B2NP in Amm2, at 3 GPa; r2SCAN+D3(BJ); maximum first-shell N–neighbour separation r_max: 1.581 Å; volume change: -7.771 %
Ti3MoN2 in Imm2, no. 44, +0.75% strain applied along the [010] axis; r2SCAN meta-GGA; maximum first-shell N–neighbour separation r_max: 2.107 Å